Calculated properties

| Formula | Case | Theory | Remark | Arrhenius Ea of the reaction from the adsorbed state at 250 °C [eV] | log10[k(250 °C)/s⁻¹] for the adsorbed precursor state reacting | log10 of the reverse rate constant in s⁻¹ at 250 °C | log10 of the fraction of impinging molecules that react at 250 °C |
|---|---|---|---|---|---|---|---|
| amorphous SiO₂ surface with an OH density of 4.1 nm⁻² | reaction O-H* + Ru(EtCp)2 → O-Ru(EtCp)* + EtCpH (Ru(EtCp)2 = bis(ethylcyclopentadienyl)ruthenium) at a full inhibitor layer of methanesulfonic acid (bound by MeSO3H + OH* → CH3SO3* + H2O; 3.4 per nm²), less one molecule per cell,, 1.45 nm² slab cell, gas phase at 10 Pa | transition-state theory on optB88-vdW//r2SCAN+rVV10 | not checked against measurements; from a constrained structure, not a true saddle; one patch of a glass that a learned potential made; the slab has a lower form; with estimated vibrations | 2.80 | -15.9 | 3.1 | -24.1 |